Computed values

Fe at the coincidence interface of Cu(111) with bcc Ta(110) (Γ = 1/0.78 atoms/nm², 14:10 interface supercell, twisted by 10.2°, Ta lattice strained 3.1% and -2.7%) was studied in RPBE (remark: not checked against measurements; an idealized interface, with no sites tried inside the Ta), where its segregation energy from a substitutional site in bulk Cu (negative if bound) (most stable site) equals -0.34 eV.
Within RPBE, Pt at the coincidence interface of Cu(111) with N-terminated WC-type TaN(0001) (one solute atom per 0.66 nm², matched at 4:3 surface cells, rotated by 30°, TaN strained by -0.6% and -0.6%) (remark: the same calculation in r2SCAN missed its lab check; an idealized interface, with no sites tried inside the TaN; the fracture surfaces are metastable) is found to have a Rice-Wang change in the work of separation per solute atom (negative if embrittling) (solute on the TaN fracture surface) of 1.39 eV.
Within r²SCAN+rVV10, the etch step (*Si)(*SiH)SiBr2 + Br2(g) → (*Si)SiBr3 + *SiHBr (Br2 breaking the Si-Si chain bond; once the site has reacted with 1 HBr) on Si(110), with one H on each top Si atom (1.25 nm² cell) (remark: not checked against measurements; a ligand bridges two atoms, which the equation doesn't show) is found to have a reaction energy (from the separated reactants to the product) of -0.19 eV.
Within r2SCAN meta-GGA, a substitutional Mg impurity at the Zr site paired with a substitutional Cl impurity at the O site in monoclinic zirconium oxide (most favourable atomic arrangement for each defect charge) (remark: not checked against measurements) is found to have a lowest principal value of the elastic dipole (positive if it expands the crystal) (charge -1, Fermi level at the valence band top) of 0.0 eV, a middle principal value of the elastic dipole (positive if it expands the crystal) (charge -1, Fermi level at the valence band top) of 12.2 eV and a highest principal value of the elastic dipole (positive if it expands the crystal) (charge -1, Fermi level at the valence band top) of 15.8 eV.
A Ga atom (with a share of the trapped electrons; neighbours O at 1.88, 1.89 and 2.01 Å; nearest metal In at 2.80 Å; 1.45 Å from the defect) at an O vacancy (charge 0; the missing O was bonded to 2 In, 1 Ga and 1 Zn; nearest metals Ga at 1.4 Å, In at 2.0 Å, In at 2.2 Å, Zn at 2.6 Å and Ga at 3.2 Å) in amorphous oxide with a metal composition of In:Ga:Zn = 3:1:1 was studied in HSE06 ΔSCF on r²SCAN geometries (remark: not checked against measurements; a learned potential made the glass; it may ionize in a larger cell), where its core-level Ga 2p binding-energy shift (relative to its element's mean in the defect-free film) equals -0.72 eV.
Within harmonic transition-state theory on RPBE//rev-vdW-DF2, the reaction RhCl3* → RhCl2* + Cl* on Al/Rh-terminated RhAl(110) precovered with 7.9 CH3 per nm² (1.01 nm² cell) (remark: any barrier to entering the layer is left out; may be too fast, as any rise to the separated fragments isn't counted) is found to have a log10 of the reaction probability per collision from the gas (300 °C, if the layer doesn't block it) of -15.3.
Within HSE06 ΔSCF on r²SCAN geometries, an O atom (of a hydroxyl; neighbours In at 2.15 Å (which has 5 O), In at 2.20 Å (6 O), In at 2.25 Å (6 O); H at 0.986 Å; 0.99 Å from the defect) at interstitial H (charge +1; as a hydroxyl; nearest metals In at 2.5 Å, In at 2.7 Å, Ga at 2.7 Å, In at 2.7 Å and In at 2.9 Å) in amorphous In-Ga mixed oxide with a molar In-to-Ga ratio of 2:1 (remark: a learned potential made the glass; without the cell's charged background, about 0.2 eV higher per unit of positive charge) is found to have a core-level O 1s binding-energy shift (relative to its element's mean in the defect-free film) of 1.88 eV.
The ligand transfer F* + Si(CH3)3(NMe2) → NMe2* + SiF(CH3)3, which hands NMe2 to a top Si atom (originally bonded to 3 N and 1 F) on β-Si$_{3}$N$_{4}$(0001) (θ_F = 6.0 nm⁻², θ_NH = 6.0 nm⁻²) (1.50 nm² surface cell) was studied in RPBE//r²SCAN+rVV10 (remark: not checked against measurements), where its adsorption energy before reaction (negative if bound) equals 0.38 eV, its reaction energy (from the separated reactants to the separated products) equals 0.32 eV, its reaction energy (from the separated reactants to the adsorbed products, before desorption) equals 0.69 eV and its desorption energy of the gaseous product equals -0.38 eV.
Within LAK on r²SCAN geometries, an O atom (bonded to 2 In and 2 Zn at 2.01 to 2.19 Å) in amorphous In-Zn mixed oxide with a molar In-to-Zn ratio of 1:1 (quenched structure 7, no defects) (remark: such values missed their lab check; a learned potential made the glass) is found to have a quadrupole coupling C_Q of ¹⁷O of 1.53 MHz.
Rh on Ti's site in tetragonal SrTiO3 in I4/mcm (charge 0, spin 1/2, about C1 symmetry, nucleus: Ti with 6 O at 1.87 to 2.04 Å, 3.95 Å from the atom with the most spin) was studied in PBEsol on HSE06 geometries (remark: not checked against measurements; some of the distortion may be the host's own), where its quadrupole coupling eQVzz/h of ⁴⁷Ti equals 3.61 MHz.
Within RPBE ΔSCF on r²SCAN+rVV10 geometries, an N atom (bonded to 2 C and Ta, and to Ru of the surface; one of 2 alike) of intact adsorbed Ta(NtBu)(NEt2)3 on adsorbate-free Ru(0001) (adsorbed at a surface density of 0.63 × 10¹⁴ per cm²) (remark: not checked against measurements) is found to have a core-level N 1s binding-energy shift (relative to N bonded to 2 C and Ta in gaseous Ta(NtBu)(NEt2)3, after adding the adsorbate-free surface's work function) of 0.21 eV.
Within r2SCAN meta-GGA, a Zn atom (bonded to 4 O; 2.60 Å from the defect) at interstitial H (charge -1; as a hydroxyl; nearest metals Zn at 2.5 Å, In at 2.5 Å, Zn at 2.5 Å, In at 2.6 Å and Zn at 2.6 Å) in melt-quenched amorphous InGaZnO$_{4}$ (quench rate 3 K/ps) (remark: such values missed their lab check; a learned potential made the glass; it may ionize in a larger cell; metals trap two of the electrons, and in HSE06 such forms are almost never as stable as charge +1; includes a lasting rearrangement of the glass) is found to have a quadrupole coupling C_Q of ⁶⁷Zn of -16.5 MHz and a field-gradient asymmetry η of 0.29.
Cr on Sn's site in rutile SnO2 in P42/mnm (net spin 1 μB at charge +1 and 2 μB at charge 0) was studied in DD-r²SCAN (remark: the spin is unsure), where its transition level above valence band (+1/0) equals 0.58 eV and its transition level below conduction band (+1/0) equals 3.40 eV.
Within r2SCAN meta-GGA, a free-standing 1.27 nm diameter [001] nanowire of TiAl in P4/mmm (indices of the four-atom cell, 32 atoms per repeat, as Al16Ti16) (remark: not checked against measurements; magnetic here, unlike the bulk, perhaps spuriously) is found to have an excess energy over the bulk crystal (0 K) of 0.631 eV/atom and an excess energy per nominal surface area (0 K) of 2.00 J/m².
A substitutional Se impurity at the F site in rutile magnesium fluoride was studied in DD-RSH-CAM, where its distance from the Se atom to its nearest neighbour, F (charge +5) equals 1.71 Å, its displacement of the Se atom from the lattice site (charge +5) equals 1.71 Å, its distance from the Se atom to its nearest neighbour, F (charge +4) equals 1.69 Å, its displacement of the Se atom from the lattice site (charge +4) equals 1.66 Å, its distance from the Se atom to its nearest neighbour, F (charge +3) equals 1.75 Å and its displacement of the Se atom from the lattice site (charge +3) equals 1.74 Å.
a shorted capacitor of polar (Pca21) Hf0.5Zr0.5O2 (001) on Ti-ended TiN(111) and under Ir(111) (8 cation planes thick, ordered alloy, rock-salt TiN and fcc Ir strained to fit the film, abrupt single-domain model, polarization counted from cubic fluorite) was studied in PBEsol with a finer k-mesh on r²SCAN+rVV10 geometries (remark: not checked against measurements; the top electrode is strained by up to 6.9%), where its energy difference between the polarities (polarized up minus down) equals -1.87 J/m².
The band of the antisymmetric Hf-O stretch of OH bonded to Hf (one mode per cell) at the reacting site before the step Hf-O-H* + Ti(OMe)4 → Hf-O-Ti(OMe)3* + MeOH (earlier: HfCl4 binds at O-H and loses Cl as HCl, then H2O replaces the grafted group's Cl with OH, releasing HCl (three times)) on (101) surface of α-cristobalite SiO$_{2}$ with 4.9 Q³ silanols/nm² (cell area 1.6 nm²) was studied in GGA-PBEsol (remark: such values missed their lab check in r2SCAN+rVV10; less sure, as it couples to atoms that were held), where its harmonic wavenumber equals 530 cm-1.
the gas-phase dissociative electron attachment e⁻ + As(NEtMe)2(OH) → As(NEtMe)(OH) + NEtMe⁻ was studied in B2GP-PLYP-D3(BJ)//ωB97X-D3(BJ) (remark: not checked against measurements), where its thermochemical threshold energy at 0 K equals 1.99 eV.
Within HSE06 hybrid DFT, a neighbouring Nb_Mo + O_Se defect pair in a free-standing 2H-MoSe$_{2}$ monolayer (remark: such sites, shapes and spins missed their lab check) is found to have a net spin moment (charge +1) of 0.0 μB, a distance from the Nb atom to its nearest neighbour, O (charge +1) of 1.96 Å, a Bader charge of the Nb atom (charge +1) of 1.72 e, a distance from the O atom to its nearest neighbour, Nb (charge +1) of 1.96 Å, a Bader charge of the O atom (charge +1) of -1.14 e and a net spin moment (charge 0) of 1 μB.
Within r²SCAN + T-matrix and Boltzmann transport, a substitutional Ba impurity at the Ga site in β-gallia (tetrahedrally coordinated Ga site, charge state -1, free-carrier scattering neglected, defect concentration 1 × 10²⁰ cm⁻³) (remark: this method missed its lab check on dopants that give free carriers; the defect's scattering is probably a little low; the longest shear waves are probably too slow) is found to have a mean phonon-defect scattering rate from the force-constant change alone (1 THz) of 3.1 ns⁻¹.
Within r²SCAN+rVV10 with HSE06 band edges, a substitutional Sr impurity at the Al site in ordered AlSb$_{0.5}$As$_{0.5}$ in P$\bar{4}$m2 (ordered phase of the alloy, optimal growth conditions for incorporation, chemical potentials of -2.3 eV (Sr) and -0.42 eV (Al) relative to their elemental references) (remark: not converged with the cell's size; not checked against measurements) is found to have a formation energy with Fermi level at valence band top (charge +1) of 2.51 eV, a formation energy with Fermi level at valence band top (charge 0) of 2.68 eV, a formation energy with Fermi level at valence band top (charge -1) of 3.19 eV and a formation energy with Fermi level in mid gap of 2.53 eV.
A substitutional N impurity at the O site paired with a substitutional F impurity at the O site in rhombohedral lanthanum aluminum oxide (most favourable atomic arrangement for each defect charge) was studied in HSE06 hybrid DFT (remark: rough, as the host's stress is far from linear; the supercell may bias an open shell's anisotropy; not checked against measurements), where its lowest principal value of the elastic dipole (positive if it expands the crystal) (charge +1, Fermi level at the valence band top) equals 1.5 eV, its middle principal value of the elastic dipole (positive if it expands the crystal) (charge +1, Fermi level at the valence band top) equals 5.6 eV and its highest principal value of the elastic dipole (positive if it expands the crystal) (charge +1, Fermi level at the valence band top) equals 6.5 eV.
Within r²SCAN+rVV10 on r²SCAN geometries, an excess Mn atom in non-crystalline HfO$_{2}$ (total charge +2, E$_{F}$ halfway between the band edges, sample mean over cells with the metal at each cell's lowest-energy site) (remark: not checked against measurements; a learned potential made the glass; the glass settled further in some cells) is found to have a solution energy (against bulk Mn) of -1.02 eV and a solution energy (against a free Mn atom) of -4.48 eV.
Interstitial Pd in InAl7N8 in Cm (an ordered alloy) was studied in DD-RSH-CAM (remark: a lower state may be missing; less sure for a partly filled d or f shell; a charge may not be stable; this method missed its lab check), where its transition level above valence band (+4/+3) equals 0.12 eV and its transition level below conduction band (+4/+3) equals 5.09 eV.
One NH3 molecule in As$_{2}$Se$_{3}$ (amorphous) was studied in r²SCAN on r²SCAN+rVV10 geometries (remark: not checked against measurements; a learned potential made the glass; in some cells counted from a lower form of the glass), where its solution energy at the lowest site (from the free gas, negative if bound, median over 5 cells) equals -0.36 eV.
Within ωB97M-V//r²SCAN+rVV10, the reaction H2S → SH* + H* (dissociative adsorption) on InP(110) clean surface (1.47 nm² surface cell) (remark: r2SCAN+rVV10 missed its lab check on barriers) is found to have an activation barrier (from the adsorbed state) of 1.08 eV, a transition-state energy (relative to the separated reactants) of 0.28 eV and a reverse barrier of 1.46 eV.
Within HSE06 on r²SCAN geometries, a Zn atom (bonded to 4 O; 3.08 Å from the defect) at interstitial H (charge -1; as a hydroxyl; nearest metals Ga at 2.3 Å, Zn at 2.6 Å, Ga at 2.6 Å, In at 2.8 Å and In at 2.8 Å) in amorphous In-Ga-Zn oxide (In:Ga:Zn = 2:1:3) (remark: such values missed their lab check; a learned potential made the glass; metals trap two of the electrons, and in HSE06 such forms are almost never as stable as charge +1; includes a lasting rearrangement of the glass; the sign means little, as η is near 1) is found to have a quadrupole coupling C_Q of ⁶⁷Zn of -17.0 MHz.
Within LAK with a full core hole on r²SCAN geometries, an O atom (neighbours Ga at 1.83 Å (which has 4 O), Ga at 2.01 Å (6 O), In at 2.11 Å (5 O)) in amorphous In-Ga mixed oxide with a molar In-to-Ga ratio of 1:1 (quenched structure 5, no defects, broadening of 1 eV, energy axis shifted so the ZnO peak matches experiment) (remark: such values missed their lab check; a learned potential made the glass) is found to have a peak energy of the O K-edge absorption (5th of 5 peaks) of 542.5 eV.
Within r2SCAN meta-GGA, Be$_{\mathrm{i}}$ diffusion in zincblende boron nitride (path: the lowest for long-range travel, charge +2) (remark: not checked against measurements) is found to have a migration barrier at a hydrostatic volume change of -1.5% of 1.950 eV, a migration barrier at a hydrostatic volume change of +1.5% of 1.884 eV, a migration barrier at -2% biaxial strain in the (001) plane in the most favourable orientation of 1.979 eV, a migration barrier at +2% biaxial strain in the (001) plane in the most favourable orientation of 1.840 eV, a migration barrier at -1% strain under uniaxial stress along [110] in the most favourable orientation of 1.897 eV and a migration barrier at +1% strain under uniaxial stress along [110] in the most favourable orientation of 1.865 eV.
Within HSE06//r²SCAN+rVV10, initially bare amorphous Al2O3, after replacing 2.7 O per nm² by 2 Br each (1.11 nm² cell) (remark: a rebuilt layer, which a real surface needn't reach; one patch of a glass that a learned potential made) is found to have a highest occupied level of the slab's upper half (relative to vacuum) of -7.79 eV and a lowest unoccupied level of the slab's upper half (relative to vacuum) of -3.28 eV.
Within harmonic transition-state theory on RPBE//rev-vdW-DF2, the reaction CH3CH2I* → C2H5* + I* on Ir(111) precovered with 1.9 (EtCp) per nm² (1.61 nm² cell) (remark: further bonds break past the saddle) is found to have a log10 of the forward rate constant in s⁻¹ (200 °C) of 7.8, a log10 of the forward rate constant in s⁻¹ (300 °C) of 8.7, a log10 of the forward rate constant in s⁻¹ (400 °C) of 9.3 and a log10 of the backward rate constant in s⁻¹ (300 °C, per site at unit coverages) of 1.3.
an extra Ar atom in amorphous WSi2 (in one cell, at the most stable site, with nearby atoms W 2.51, Si 2.82, Si 2.87 Å away, without zero-point energy) was studied in RPBE on rescaled r²SCAN geometries (remark: not checked against measurements; a site's energy may be too low, if the glass itself settled; a cell of the glass isn't fully settled; a most stable site has a host atom moved to another place, and a lower one may have been missed; a learned potential made the glass), where its solution energy at the most stable site (per atom, from Ar gas) equals 5.44 eV.